Computed values

one He atom on free-standing monolayer 1H-WS2 with a vacancy of one W and three of its S neighbours (cut from the upper face) / rev-vdW-DF2 on r2SCAN+rVV10 geometries (remark: r2SCAN+rVV10 missed its lab check on the few such cases measured; the defect has reconstructed, with an atom moved to another site; partly strain, at r2SCAN+rVV10's lattice constant) / energy relative to the free gas (at the transition state for passing through) 1.88 eV / barrier to pass through the sheet from its physisorption well on the upper side 1.91 eV
one HCl molecule on free-standing monolayer h-BN with a triangular 16-atom hole (ten B and six N) whose 12 rim atoms are replaced by O, the relaxed defect's two sides differ, and one is called the upper / HSE06-D3(BJ) on r2SCAN+rVV10 geometries (remark: r2SCAN+rVV10 missed its lab check on the few such cases measured; partly strain, at r2SCAN+rVV10's lattice constant; only a gas that has settled in a well meets a barrier) / energy relative to the free gas (at the transition state for passing through) -0.215 eV